At the r2SCAN level, orthorhombic Sr2MgCuZn2 (space group Ibam) shows an avg. Bader vol. (Sr) of 24.2 Å^3, an avg. Bader vol. (Mg) of 11.5 Å^3, an avg. Bader vol. (Cu) of 19.7 Å^3 and an avg. Bader vol. (Zn) of 38.8 Å^3. At the r2SCAN+U level, Co2In2O7 (space group I41/amd) shows an avg. Bader vol. (Co) of 6.7 Å^3, an avg. Bader vol. (In) of 11.2 Å^3 and an avg. Bader vol. (O) of 10.8 Å^3.